{"compound": "Ba2SrO3", "space_group": "Cmcm", "method": "r²SCAN", "remark": "without LO-TO splitting", "ω_max(Γ) [1/cm]": 450}
{"compound": "Cs2La2SSe3", "space_group": "P3m1", "system": "+1.5% biaxial strain in the (0001) plane", "method": "r²SCAN", "calculated minimum vertical band gap [eV]": 2.946}
{"compound": "Ti6PdPt", "space_group": "Pm-3", "system": "+2.25% biaxial strain in the (110) plane", "method": "OFR2", "atomic volume [Å³/atom]": 16}
{"compound": "AlB4N5", "space_group": "I-4", "system": "+4.5% biaxial strain in the (001) plane, other dimensions held", "method": "PBEsol", "calculated minimum vertical band gap [eV]": 4.758}
{"compound": "MgSnSe2", "space_group": "P-3m1", "method": "HSE06", "calculated minimum vertical band gap [eV]": 0.858}
{"compound": "PdNiSb", "space_group": "F-43m", "method": "MS2", "DOS near EF (about ±0.2 eV) [states/eV per atom]": 0.615, "average electron speed at the Fermi level [10⁵ m/s]": 7.048}
{"compound": "TaNiGe", "space_group": "P63mc", "method": "PBEsol", "elastic tensor component C33 [GPa]": 277.8, "elastic tensor component C44 [GPa]": 93.99, "directionally averaged bare plasma frequency [eV]": 2.719, "unscreened plasma energy in the basal plane [eV]": 1.480, "c-axis Drude plasma frequency [eV]": 4.219, "bulk resistivity × MFP, directional mean [10⁻¹⁶ Ω m²]": 21.97}
{"compound": "LiHg2TlSe2O2", "space_group": "C2", "method": "r²SCAN", "DOS near EF (about ±0.2 eV) [states/eV per atom]": 0.065}
{"compound": "SrMg2P2O8", "space_group": "R-3", "method": "r²SCAN", "atomic volume [Å³/atom]": 11}
{"compound": "Mg3VO4", "space_group": "P2/c", "system": "-1.2% biaxial strain in the (100) plane", "method": "HSE06", "magnetic moment per atom [μB per atom]": 0.0}
{"compound": "LaYAg2", "space_group": "Fm-3m", "method": "r²SCAN+SOC", "formation energy per atom [eV per atom]": -0.3}
{"compound": "Zr3Pd", "space_group": "Pm-3n", "method": "mBEEF", "calculated Eg [eV]": 0.0}
{"compound": "K3BO3", "space_group": "P63/m", "method": "r²SCAN", "static dielectric constant": 4}
{"compound": "LaSc2O4I", "space_group": "P4/mmm", "method": "r²SCAN", "directional harmonic mean hole mass ⟨1/mh*⟩⁻¹ [m_0]": 0.602}
{"compound": "Mo3Ru5", "space_group": "P-6m2", "method": "MS2", "remark": "doubtful: it includes the strain energy of another functional's geometry", "formation energy per atom [eV per atom]": 0.1}
{"compound": "Cu2SiO4", "space_group": "I-42d", "system": "+1.6% biaxial strain in the (001) plane", "method": "r²SCAN+D4", "magnetic moment per atom [μB per atom]": 0.3}